Simulation summary

| crystal | case | method | remark | intrinsic coercive field for forward switching, from the steepest slope of the energy path [MV/cm] | ideal coercive field from the steepest point of the switching energy profile, backward [MV/cm] |
|---|---|---|---|---|---|
| polar orthorhombic (Pca21) HfO2 | (011) film at +2% biaxial strain, uniform polarization reversal with oxygen crossing the cation planes, through Pbcm | DFT (LDA) | the same calculation in r2SCAN+rVV10 missed its lab check; real films switch at far lower fields | 17.6 | 17.5 |
| AlN (wurtzite), B content 8.33% of all cation sites, adjacent basal planes filled in turn by B | stress-free Al44B4N48 supercell, coherent polarization reversal via the layered hexagonal structure | DFT (LDA) | the same calculation in r2SCAN+rVV10 missed its lab check; real films switch at far lower fields | 31.8 | 31.8 |
| polar orthorhombic (Pca21) Hf0.5Zr0.5O2 with Ca on 3.12% of the cation sites and compensating vacancies on 1.56% of the O sites | (001) film at +1% biaxial strain, one quasi-random Zr16Hf15CaO63 cell, uniform polarization reversal with oxygen crossing the cation planes, through Pbcm | DFT (PBEsol) | the same calculation in r2SCAN+rVV10 missed its lab check; real films switch at far lower fields | 16.8 | 16.8 |
| polar o-Hf0.5Zr0.5O2 with 6.25% of the cations replaced by Er and 1.56% of the O sites left vacant as compensation | no applied stress, Hf15Zr15Er2O63 quasirandom supercell (one configuration), homogeneous reversal via polar-spacer layer interchange | DFT (r2SCAN) | the same calculation in r2SCAN+rVV10 missed its lab check; real films switch at far lower fields | 10.7 | 8.9 |
| wurtzite Al0.83Sc0.17N containing 8.33 at.% lanthanum relative to total cations | σ = 0, Al36Sc8La4N48 SQS (one configuration), homogeneous P reversal, wurtzite → h-BN-like → inverted wurtzite | DFT (PBEsol) | the same calculation in r2SCAN+rVV10 missed its lab check; real films switch at far lower fields | 19.7 | 21.4 |
| polar orthorhombic (Pca21) Hf0.5Zr0.5O2 with C on 3.12% of the cation sites | no applied stress, Zr16Hf15CO64 quasirandom supercell (one configuration), homogeneous reversal via polar-spacer layer interchange | DFT (LDA) | the same calculation in r2SCAN+rVV10 missed its lab check; real films switch at far lower fields | 13.6 | 6.7 |
| wurtzite Ga0.75Sc0.25N with La on 2.08% of the cation sites | stress-free, one quasi-random Ga35Sc12LaN48 cell, uniform polarization reversal through the layered hexagonal structure | DFT (LDA) | the same calculation in r2SCAN+rVV10 missed its lab check; real films switch at far lower fields | 24.5 | 24.3 |
| wurtzite GaN with Y on 16.7% of the cation sites | (0001) film at 0% biaxial strain, one quasi-random Ga40Y8N48 cell, uniform polarization reversal through the layered hexagonal structure | DFT (LDA) | the same calculation in r2SCAN+rVV10 missed its lab check; real films switch at far lower fields | 36.8 | 37.1 |
| ZrO2 in the polar orthorhombic Pca2_1 structure with Gd replacing 6.25% and Ge replacing 3.12% of the cations, charge-balanced by vacancies on 1.56% of the O sites | zero stress, single Zr29Gd2GeO63 SQS, homogeneous polarization switching via the tetragonal phase | DFT (r2SCAN) | the same calculation in r2SCAN+rVV10 missed its lab check; probably an upper bound; real films switch at far lower fields | 7.7 | 4.8 |
| polar orthorhombic (Pca21) HfO2 with Sn on 6.25% of the cation sites and uncompensated vacancies on 1.56% of the O sites | stress-free, one quasi-random Hf30Sn2O63 cell, uniform polarization reversal with the polar and spacer layers swapping roles | r2SCAN+rVV10 | this method missed its lab check; real films switch at far lower fields | 14.3 | 11.9 |
| Hf0.5Zr0.5O2 in the polar orthorhombic Pca2_1 structure with Al replacing 6.25% and Ge replacing 3.12% of the cations, charge-balanced by vacancies on 1.56% of the O sites | stress-free, one Zr15Hf14Al2GeO63 SQS, homogeneous ferroelectric reversal, oxygen shifting across the cation planes via the Pbcm phase | DFT (r2SCAN) | the same calculation in r2SCAN+rVV10 missed its lab check; real films switch at far lower fields | 18.4 | 16.7 |
| wurtzite GaN containing 8.33 at.% lanthanum relative to total cations | σ = 0, Ga44La4N48 SQS (one configuration), homogeneous P reversal, wurtzite → h-BN-like → inverted wurtzite | DFT (PBEsol) | the same calculation in r2SCAN+rVV10 missed its lab check; real films switch at far lower fields | 34.9 | 34.9 |
| wurtzite ZnO with Li on 8.33% of the cation sites and In on 8.33% of the cation sites | stress-free, one quasi-random Zn40Li4In4O48 cell, uniform polarization reversal through the layered hexagonal structure | DFT (LDA) | the same calculation in r2SCAN+rVV10 missed its lab check; real films switch at far lower fields | 13.2 | 12.0 |
| polar o-ZrO2 co-doped on the cation sublattice with Y (12.5%) and Mo (6.25%) | stress-free, one Zr26Y4Mo2O64 SQS, homogeneous ferroelectric reversal, oxygen shifting across the cation planes via the Pbcm phase | DFT (LDA) | the same calculation in r2SCAN+rVV10 missed its lab check; real films switch at far lower fields | 16.1 | 16.6 |
| polar orthorhombic (Pca21) HfO2 with In on 12.5% of the cation sites and compensating vacancies on 3.12% of the O sites | stress-free, one quasi-random Hf28In4O62 cell, uniform polarization reversal with the polar and spacer layers swapping roles | r2SCAN+rVV10 | this method missed its lab check; real films switch at far lower fields | 12.1 | 15.3 |
| polar o-ZrO2 with 6.25% of the cations replaced by Ca and 3.12% of the O sites left vacant as compensation | stress-free, one Zr30Ca2O62 SQS, homogeneous ferroelectric reversal, oxygen shifting across the cation planes via the Pbcm phase | DFT (r2SCAN) | the same calculation in r2SCAN+rVV10 missed its lab check; the polar phase is strongly distorted; real films switch at far lower fields | 15.6 | 19.6 |
| HfO2 in the polar orthorhombic Pca2_1 structure with Y replacing 12.5% and Si replacing 6.25% of the cations, charge-balanced by vacancies on 3.12% of the O sites | stress-free, one Hf26Y4Si2O62 SQS, homogeneous ferroelectric reversal, oxygen shifting across the cation planes via the Pbcm phase | DFT (PBEsol) | the same calculation in r2SCAN+rVV10 missed its lab check; the polar phase is strongly distorted; real films switch at far lower fields | 18.8 | 29.9 |
| polar orthorhombic (Pca21) HfO2 with Sr on 3.12% of the cation sites and compensating vacancies on 1.56% of the O sites | (001) film at +3% biaxial strain, one quasi-random Hf31SrO63 cell, uniform polarization reversal with the polar and spacer layers swapping roles | r2SCAN+rVV10 | this method missed its lab check; the path passes a structure below both polar states; real films switch at far lower fields | 25.4 | 21.1 |
| polar orthorhombic (Pca21) Hf0.5Zr0.5O2 with Ti on 12.5% of the cation sites | stress-free, one quasi-random Hf14Zr14Ti4O64 cell, uniform polarization reversal with the polar and spacer layers swapping roles | DFT (PBEsol) | the same calculation in r2SCAN+rVV10 missed its lab check; another path to the same state is lower; real films switch at far lower fields | 10.5 | 10.5 |
| polar orthorhombic (Pca21) Hf0.5Zr0.5O2 with Ti on 6.25% of the cation sites | (001) thin film, in-plane biaxial strain +2%, one Hf15Zr15Ti2O64 quasirandom supercell, homogeneous ferroelectric switching along the Pbcm path in which O²⁻ penetrates the cation planes | DFT (PBEsol) | the same calculation in r2SCAN+rVV10 missed its lab check; real films switch at far lower fields | 15.1 | 15.1 |
| wurtzite Al0.83Sc0.17N with Ga on 16.7% of the cation sites | stress-free, one quasi-random Al32Sc8Ga8N48 cell, uniform polarization reversal through the layered hexagonal structure | DFT (r2SCAN) | the same calculation in r2SCAN+rVV10 missed its lab check; real films switch at far lower fields | 26.5 | 26.6 |
| wurtzite GaN containing 41.7 at.% scandium relative to total cations | uniform switching path through layered-hexagonal, (0001) film, ε_biax = +3%, one quasirandom Ga28Sc20N48 cell | DFT (r2SCAN) | the same calculation in r2SCAN+rVV10 missed its lab check; real films switch at far lower fields | 12.9 | 13.0 |
| polar o-ZrO2 with 3.12% of the cations replaced by Ca and 1.56% of the O sites left vacant as compensation | (001) thin film, in-plane biaxial strain +3%, one Zr31CaO63 quasirandom supercell, homogeneous ferroelectric switching along the Pbcm path in which O²⁻ penetrates the cation planes | r2SCAN+rVV10 | this method missed its lab check; real films switch at far lower fields | 14.0 | 14.0 |
| ZrO2 in the polar orthorhombic Pca2_1 structure with Gd replacing 6.25% and Ce replacing 3.12% of the cations, charge-balanced by vacancies on 1.56% of the O sites | zero stress, single Zr29Gd2CeO63 SQS, homogeneous polarization switching via the tetragonal phase | r2SCAN+rVV10 | this method missed its lab check; real films switch at far lower fields | 7.2 | 4.9 |